First-principles data

The (Li_Ga–B_Ga) defect complex in GaN (charge -2, atom: N with 1 B at 1.55 Å, 2 Ga at 1.93 Å and 1 Li at 2.14 Å, 1.5 Å from the defect) was studied in DFT-r2SCAN, where its QTAIM atomic charge of N in the ground state equals -1.83 e and its shift in the QTAIM atomic charge of N from its value in the defect-free crystal equals -0.22 e.